Calculated properties

crystal, system, method, remark, momentum-transfer cross section at 100 eV [Å²], momentum-transfer cross section at 300 eV [Å²], momentum-transfer cross section at 1000 eV [Å²], momentum-transfer cross section at 3000 eV [Å²]
an isolated pair of neutral Li and Mg atoms, "lowest electronic state found, classical scattering by the repulsive part of the potential, by centre-of-mass energy", scalar-relativistic Hartree-Fock, not checked against measurements, 1.32, 0.598, 0.185, 0.0558